## V_Ga near the SiO₂/GaN interface on the polar faces of GaN, in GaN, 5.9 Å from interface 1 (GaN (0001), Ga face, against SiO₂), 4 N neighbours
HSE results
remark: one site in one model; the defect moves or rebonds away from this site; not converged with the cell's size; an unsure charge correction; this method missed its lab check
defect level above the GaN VBM for a change of charge from +4 to +3 with atoms frozen in the initial-state geometry: 0.85 eV
E_relax after vertical transition (+4 → +3): 0.68 eV
defect level above the GaN VBM for a change of charge from +3 to +4 with atoms frozen in the initial-state geometry: -0.52 eV
E_relax after vertical transition (+3 → +4): 0.69 eV
total mass-weighted displacement, +4/+3: 2.3 amu^½ Å

## H interstitial near the interface of fully strained Al₀.₅Ga₀.₅N on GaN(0001), site in GaN, distance to interface 1 = 2.7 Å, GaN(0001) of Ga polarity next to Al₀.₅Ga₀.₅N, q = +1: bound to 1 N, q = -1: bound to 3 Ga
HSE results
remark: one site in one model; one charge is only metastable; its depth differs with its charge; this method missed its lab check; includes rebonding
defect level above the GaN VBM for a change of charge from 0 to +1 with atoms frozen in the initial-state geometry: 0.02 eV
E_relax after vertical transition (0 → +1): 3.75 eV
total mass-weighted displacement, +1/0: 7.4 amu^½ Å

## Ga vacancy near the HfO₂/GaN(0001) interface, in GaN, 6.1 Å from interface 1 (GaN (0001), Ga face, against HfO₂), 4 N neighbours
HSE results
remark: one site in one model; this method missed its lab check
defect level above the GaN VBM for a change of charge from 0 to -1 with atoms frozen in the initial-state geometry: 1.92 eV
E_relax after vertical transition (0 → -1): 0.53 eV
defect level above the GaN VBM for a change of charge from -1 to 0 with atoms frozen in the initial-state geometry: 0.86 eV
E_relax after vertical transition (-1 → 0): 0.53 eV
total mass-weighted displacement, 0/-1: 1.9 amu^½ Å

## near-interface interstitial H atom in the Al₂SiO₅-on-GaN(0001) stack, z = 5.1 Å into the GaN from interface 2, GaN N face (0001̄) against Al₂SiO₅, coordination 1 N (q = +1) and 3 Ga (q = -1)
HSE results
remark: one site in one model; a metastable level; this method missed its lab check
defect level above the GaN VBM for a change of charge from 0 to -1 with atoms frozen in the initial-state geometry: 3.09 eV
E_relax after vertical transition (0 → -1): 1.11 eV
defect level above the GaN VBM for a change of charge from -1 to 0 with atoms frozen in the initial-state geometry: 1.07 eV
E_relax after vertical transition (-1 → 0): 0.91 eV
total mass-weighted displacement, 0/-1: 2.3 amu^½ Å